Calculated properties

When RuSe2 (space group Pnnm) (uniaxial [010] strain of -0.8%) is calculated with GW (G0W0 from PBE), the computed band gap is 0.7 eV. In the lab, unstrained RuSe2 (Pa-3) shows a band gap of 0.9 eV.

We ran GGA-PBEsol on Cu7Zn (space group P2/m) (-3% uniaxial strain along [100]) and found that its density of states within about 0.2 eV of the Fermi energy is 0.321 states/eV per atom and its tension-positive uniaxial stress is -4.049 GPa.

We ran DFT-LDA on SiGe (space group P3m1) (uniaxial [1-100] strain of -1%) (remark: doubtful: the gap is so narrow that the bands may be crossed or inverted) and found that its computed band gap is 0.1 eV. Measurements on Si0.5Ge0.5 (alloy, amorphous) find an optical gap of 1.45 eV (film, hydrogenated a-Si,Ge:H, about 50 at.% Ge, glow discharge, Tauc plot).

When Ni3Si (space group Pm-3m) is calculated with CHGNet 0.3.0 (machine-learned potential), the atomic volume is 11 Å^3/atom.

We ran GGA-PBEsol on SnCu3Ni3Li (space group Amm2) and found that its atomic volume is 12 Å^3/atom.

When V4N (space group Pm-3m) is calculated with GGA-PBEsol, the formation energy from the elements is -0.6 eV atom⁻¹.

When Sn2Fe3Cr3 (space group P-6m2) (uniaxial [0001] strain of +1%) is calculated with GGA-PBE, the strain averaged over the two transverse directions is -0.272 %.

We ran GGA-PBEsol on ScInN2 (space group P3m1) (biaxially strained by +2% in the (0001) plane) and found that its me* is 0.18 m₀.